| compound | space group | system | theory | remark | result |
|---|---|---|---|---|---|
| wurtzite AlN | P63mc | C on N's site next to Li on Al's site, charge -2, spin 1/2, about C3v symmetry, nucleus: Al with 4 N at 1.90 to 1.94 Å, 2.8 Å from the atom with the most spin | DD-PBE0 on HSE06 geometries | - | ²⁷Al C_Q 5.28 MHz; ∫(ρ↑ − ρ↓) dV over the atom's Voronoi cell 0.012 electrons |
| θ-alumina | - | nitrogen replacing oxygen adjacent to an aluminum vacancy defect, charge -1, spin 1/2, on the Al site with 4 O at a mean 1.77 Å and the O site with 3 Al at a mean 1.79 Å, about C1 symmetry, nucleus: Al with 5 O at 1.82 to 1.97 Å and 1 N at 2.02 Å, part of the defect, 2.02 Å from the atom with the most spin | r2SCAN on HSE06 geometries | this charge is never the stable one; the sign means little, as η is near 1 | ²⁷Al C_Q -5.26 MHz |